DFT results

crystal	symmetry	case	functional	remark	result
Sr2Rh4CuSb3	P-4m2	neutral Rh vacancy (site 3 of 3), 30-atom cell	OFR2	-	density of states within about 0.4 eV of the Fermi energy 0.637 states/eV per atom
LaZn5Ga2	Immm, orthorhombic	Al-for-Ga substitution, 1-in-8 replacement	PBEsol	-	density of states within about 0.4 eV of the Fermi energy 0.284 states/eV per atom
La2YNi	P4mm, tetragonal	-	r2SCAN+rVV10	-	E_f -0.10 eV atom⁻¹
ZrNbTe4	C2/m	sheet, 2 layers	rVV10	-	computed band gap 0.00 eV
In2Ga2Al3Sb7	Imm2, orthorhombic	neutral antisite Ga on the In sublattice, relative to the pure elements, supercell of 28 atoms	MACE-MPA-0 (machine-learned potential)	-	defect formation energy -0.09 eV
RbSnCl2I	P21/m, monoclinic	(0 0 1) facet, 8.2 Å thick film	HSE12	-	CBM depth below vacuum 2.66 eV
Hf5MnRh4	P4/mmm, tetragonal	(1 0 1) facet, 9.4 Å thick film	LDA	doubtful: it includes the strain energy of another functional's geometry	surface energy γ 2.89 J/m^2
K3NaO2	P-3m1	-	WC	doubtful: it includes the strain energy of another functional's geometry	energy relative to the composition-weighted average of Na2O and K2O in their P-3m1 forms 5.897 meV per atom
rhombohedral antimony tritelluride	R-3m, rhombohedral	Y-for-Sb substitution, 1-in-14 replacement	PET-OMAD-S+D3(BJ) (machine-learned potential)	-	substitutional energy -2.78 eV
TaW3	P4/mmm, tetragonal	Mo-for-W substitution (next to 8 W), 1-in-24 replacement	MACE-MPA-0 (machine-learned potential)	-	substitutional energy 0.00 eV
MgYPdAg	F-43m, cubic	(1 1 0) facet, 7.2 Å thick film	MACE-MPA-0 (machine-learned potential)	-	surface energy γ 0.83 J/m^2
Ni3Al8	C2/m, monoclinic	-	HSE06	doubtful: it relaxed to a cell whose proportions differ from the given one's by over 8%	density of states within about 0.4 eV of the Fermi energy 0.241 states/eV per atom